Simulation summary

GeBi$_{4}$Te$_{7}$ (P$\bar{3}$m1) (biaxially strained by -0.5% in the (0001) plane) was studied in HSE06@PBE, where its theoretical energy band gap equals 0.69 eV. Measurements on unstrained GeBi4Te7 (P-3m1) find a band gap of 0.21 eV (electrical resistivity).
ZrSn3Se8 (R-3m) was studied in PET-OMat-S (machine-learned potential) (remark: without LO-TO splitting), where its highest optical phonon frequency at Γ equals 221 cm⁻¹.
MoCoAl$_{10}$ (R$\bar{3}$) was studied in MACE-MPA-0 (machine-learned potential), where its compression modulus equals 119 GPa.
GaH$_{2}$F (P4/mmm) was studied in DFT (PBE), where its V/N equals 11.8 A^3/atom.
PbSi$_{2}$N$_{4}$ (Imma) was studied in DFT (PBEsol), where its calculated density equals 7.207 g/cc, its average nearest-neighbor distance equals 1.885 Å, its a-axis lattice constant equals 5.943 Å, its unit-cell edge length b equals 5.951 Å, its unit-cell edge length c equals 8.323 Å and its average distance from the Pb site to its 6 nearest neighbors equals 2.192 Å.
Within PET-OMat-S (machine-learned potential), Ba$_{3}$HfSn$_{2}$O$_{9}$ (P4/mmm) (biaxially strained by -3% in the (001) plane) is found to have an E$_{strained}$ − E$_{unstrained}$ of 27.31 meV/atom and a mean in-plane normal stress in the tension-positive convention of -10.51 GPa.
Within DFT-LDA, MoVS$_{4}$ (P$\bar{6}$m2) (biaxially strained by -0.5% in the (0001) plane) (remark: doubtful) is found to have a V/N of 16.3 A^3/atom.
Hf$_{2}$ZrTiO$_{8}$ (Pm) (biaxially strained by +3% in the (010) plane) was studied in DFT (PBEsol) (remark: doubtful), where its conduction-band effective mass equals 4.09 m_e.
Within PBE+D4, In2AlAsSb2 (Imm2) is found to have a V/N of 30.7 A^3/atom.
Within PET-OMAD-S (machine-learned potential), NaInSTe (Pmm2) (remark: without LO-TO splitting) is found to have a highest optical phonon frequency at Γ of 304 cm⁻¹.
Within DFT (r2SCAN), CdHgSSe (Pmm2) (biaxially strained by +2.4% in the (001) plane) is found to have an a-axis lattice constant of 4.377 Å, a unit-cell edge length b of 4.383 Å, a unit-cell edge length c of 5.789 Å, a calculated density of 6.340 g/cc, an average nearest-neighbor distance of 2.600 Å and a shortest S nearest-neighbour distance of 2.572 Å.
FeCoPtNi (Pmmm) ((001) biaxial strain, ε$_{∥}$ = +1.6%, ε$_{⊥}$ = 0) was studied in PW91, where its theoretical energy band gap equals 0.00 eV.
Hf$_{3}$Nb$_{3}$C$_{5}$ (Cm) was studied in DFT (PBE), where its DOS within ~0.4 eV of E$_{F}$ equals 0.294 states/eV per atom.
Na$_{3}$LiMnO$_{3}$ (Cc) was studied in PBE+U, where its formation energy per atom equals -1.65 eV/atom.
Within MACE-MPA-0 (machine-learned potential), BaPbSn$_{2}$O$_{6}$ (Amm2) is found to have a G$_{VRH}$ of 67.25 GPa and an E$_{VRH}$ of 169.0 GPa.
PbSnSbBi (R3m) was studied in DFT (PBE), where its DOS within ~0.2 eV of E$_{F}$ equals 0.518 states/eV per atom and its avg. Fermi velocity v$_{F}$ equals 6.529 10⁵ m/s.